Simulation summary

Crystal; Case; Functional; Remark; Result
surface step CH3C(O)CHCCHCH* + O* → CH3C(O)CHCCHC* + OH* on the (111) face of iridium; -; harmonic transition-state theory on RPBE//rev-vdW-DF2; -; "log10 of the site-normalized forward rate constant in s⁻¹ at unit coverages, 200 °C 0.4; log10 of the site-normalized forward rate constant in s⁻¹ at unit coverages, 300 °C 2.7; log10 of the site-normalized forward rate constant in s⁻¹ at unit coverages, 400 °C 4.3; lg(k_rev/s⁻¹) at 300 °C, site-normalised, unit coverages 5.0"
H-transfer step from adsorbed SiH3 to the Cu(111) surface, SiH3* → SiH2* + H*; -; harmonic transition-state theory on rev-vdW-DF2; this method missed its lab check on barriers; "lg(k_fwd/s⁻¹) at 200 °C 9.1; lg(k_fwd/s⁻¹) at 300 °C 9.7; lg(k_fwd/s⁻¹) at 400 °C 10.1; lg(k_rev/s⁻¹) at 300 °C, site-normalised, unit coverages 10.9"
reaction Cu(dmap)2* → Cu(CH3N(CH3)CH2C(CH3)O)(dmap)* + H* on Al-terminated θ-CuAl2(001) precovered with 3.8 CH3 per nm²; 1.83 nm² cell, dmap: 1-dimethylamino-2-propoxide; harmonic transition-state theory on rev-vdW-DF2; "this method missed its lab check on clean surfaces' barriers; the surface itself rearranges; the layer rearranges into a higher form than its reference, and a lower one may exist; the barrier may be too high, as the path starts above the reactants' lowest state; the search may have missed a lower arrangement of the layer; may be too fast, as any rise to the separated fragments isn't counted"; "lg(k_fwd/s⁻¹) at 200 °C -1.9; lg(k_fwd/s⁻¹) at 300 °C 0.9; lg(k_fwd/s⁻¹) at 400 °C 2.9"
reaction Ru(dmpd)* + O* → Ru(CH3C(CH2)CC(CH2)CH3)* + OH* on Ru(10-11); dmpd: 2,4-dimethylpentadienyl; harmonic transition-state theory on RPBE//rev-vdW-DF2; -; "log10 of the site-normalized forward rate constant in s⁻¹ at unit coverages, 200 °C -2.4; log10 of the site-normalized forward rate constant in s⁻¹ at unit coverages, 300 °C 0.4; log10 of the site-normalized forward rate constant in s⁻¹ at unit coverages, 400 °C 2.4; lg(k_rev/s⁻¹) at 300 °C, site-normalised, unit coverages 5.8"
H-transfer step from adsorbed HCOOH to the Ni(111) surface, HCOOH* → COOH* + H*; -; harmonic transition-state theory on r²SCAN+rVV10//rev-vdW-DF2; the same calculation in rev-vdW-DF2 missed its lab check on barriers; "lg(k_fwd/s⁻¹) at 200 °C 8.8; lg(k_fwd/s⁻¹) at 300 °C 9.4; lg(k_fwd/s⁻¹) at 400 °C 9.9; lg(k_rev/s⁻¹) at 300 °C, site-normalised, unit coverages 4.8; log10 of the reactive sticking coefficient at 300 °C -0.2"
reaction of adsorbed MoF5 with adsorbed H to give adsorbed MoF4 and HF on the Si-terminated hexagonal MoSi2(10-11) surface; -; harmonic transition-state theory on r²SCAN+rVV10//rev-vdW-DF2; "the same calculation in rev-vdW-DF2 missed its lab check on barriers; the surface itself rearranges"; "log10 of the site-normalized forward rate constant in s⁻¹ at unit coverages, 200 °C -8.6; log10 of the site-normalized forward rate constant in s⁻¹ at unit coverages, 300 °C -4.7; log10 of the site-normalized forward rate constant in s⁻¹ at unit coverages, 400 °C -1.9; lg(k_rev/s⁻¹) at 300 °C, site-normalised, unit coverages 5.1"
elementary step Al(CH2CHCH2)Cl* → AlCl* + CH2CHCH2* on RhAl(110) with mixed Al/Rh termination; -; harmonic transition-state theory on optB88-vdW//rev-vdW-DF2; the same calculation in rev-vdW-DF2 missed its lab check on barriers; "lg(k_fwd/s⁻¹) at 200 °C 8.9; lg(k_fwd/s⁻¹) at 300 °C 9.5; lg(k_fwd/s⁻¹) at 400 °C 9.8; lg(k_rev/s⁻¹) at 300 °C, site-normalised, unit coverages 7.5"
Al(CH3)ClI* → Al(CH3)Cl* + I* on Al/Sc-terminated Al3Sc(111); -; harmonic transition-state theory on RPBE//rev-vdW-DF2; -; "lg(k_fwd/s⁻¹) at 200 °C 11.9; lg(k_fwd/s⁻¹) at 300 °C 12.0; lg(k_fwd/s⁻¹) at 400 °C 12.2; lg(k_rev/s⁻¹) at 300 °C, site-normalised, unit coverages 10.1; log10 of the reactive sticking coefficient at 300 °C 0.0"
the reaction SiOH* → OH* + Si* on W(110); -; harmonic transition-state theory on r²SCAN+rVV10//rev-vdW-DF2; the same calculation in rev-vdW-DF2 missed its lab check on barriers; "lg(k_fwd/s⁻¹) at 200 °C 2.2; lg(k_fwd/s⁻¹) at 300 °C 3.9; lg(k_fwd/s⁻¹) at 400 °C 5.2; lg(k_rev/s⁻¹) at 300 °C, site-normalised, unit coverages 2.9"
dissociation of adsorbed PO into O and P adatoms on Si-terminated PtSi(011) (lattice constants b < a < c); -; harmonic transition-state theory on r²SCAN+rVV10//rev-vdW-DF2; the same calculation in rev-vdW-DF2 missed its lab check on barriers; "lg(k_fwd/s⁻¹) at 200 °C 1.0; lg(k_fwd/s⁻¹) at 300 °C 3.2; lg(k_fwd/s⁻¹) at 400 °C 4.7"
elementary step CCHCC* → CHC* + C2* on IrAl(110) with mixed Al/Ir termination; -; harmonic transition-state theory on RPBE//rev-vdW-DF2; -; "lg(k_fwd/s⁻¹) at 200 °C -0.2; lg(k_fwd/s⁻¹) at 300 °C 2.0; lg(k_fwd/s⁻¹) at 400 °C 3.6; lg(k_rev/s⁻¹) at 300 °C, site-normalised, unit coverages 2.1"
the reaction Mo(CH3C(CH2)(CH3)N)* → Mo* + CH3C(CH2)(CH3)N* on Mo(321); -; harmonic transition-state theory on RPBE//rev-vdW-DF2; an earlier saddle may be higher; "lg(k_fwd/s⁻¹) at 200 °C 9.9; lg(k_fwd/s⁻¹) at 300 °C 10.5; lg(k_fwd/s⁻¹) at 400 °C 11.0; lg(k_rev/s⁻¹) at 300 °C, site-normalised, unit coverages 8.6"
CH2* + NH* formation from CH2NH* on the (210) plane of TiSi with a terminating Si layer (unit cell edges b < c < a); -; harmonic transition-state theory on optB88-vdW//rev-vdW-DF2; the same calculation in rev-vdW-DF2 missed its lab check on barriers; "lg(k_fwd/s⁻¹) at 200 °C 4.5; lg(k_fwd/s⁻¹) at 300 °C 6.1; lg(k_fwd/s⁻¹) at 400 °C 7.3; lg(k_rev/s⁻¹) at 300 °C, site-normalised, unit coverages -4.7; log10 of the reactive sticking coefficient at 300 °C 0.0"
the reaction AlCl* + H* → Al* + HCl* on Al-terminated γ-TiAl(110); -; harmonic transition-state theory on optB88-vdW//rev-vdW-DF2; the same calculation in rev-vdW-DF2 missed its lab check on barriers; "log10 of the site-normalized forward rate constant in s⁻¹ at unit coverages, 200 °C -14.8; log10 of the site-normalized forward rate constant in s⁻¹ at unit coverages, 300 °C -9.8; log10 of the site-normalized forward rate constant in s⁻¹ at unit coverages, 400 °C -6.4; lg(k_rev/s⁻¹) at 300 °C, site-normalised, unit coverages 10.9"
decomposition of adsorbed Mo(NH)(OH) to adsorbed Mo(NH) and OH over the Mo/N-terminated (001) surface of β-Mo2N; -; harmonic transition-state theory on optB88-vdW//rev-vdW-DF2; "the same calculation in rev-vdW-DF2 missed its lab check on barriers; the program warned about an electronic state"; "lg(k_fwd/s⁻¹) at 200 °C -2.3; lg(k_fwd/s⁻¹) at 300 °C 0.4; lg(k_fwd/s⁻¹) at 400 °C 2.3; lg(k_rev/s⁻¹) at 300 °C, site-normalised, unit coverages 11.6"
surface reaction SiHF* → SiF* + H* on the Si-terminated IrSi(011) surface (axes b < a < c); -; harmonic transition-state theory on rev-vdW-DF2; this method missed its lab check on barriers; "lg(k_fwd/s⁻¹) at 200 °C 7.4; lg(k_fwd/s⁻¹) at 300 °C 8.3; lg(k_fwd/s⁻¹) at 400 °C 8.9; lg(k_rev/s⁻¹) at 300 °C, site-normalised, unit coverages 8.7"